Calculated properties

tetragonal BaCa2PbTe4 (P4/mmm) was studied in r2SCAN meta-GGA, where its enthalpy of mixing ΔH_mix from the P4/mmm end members BaCaTe2 and PbCaTe2 equals 18.06 meV/atom.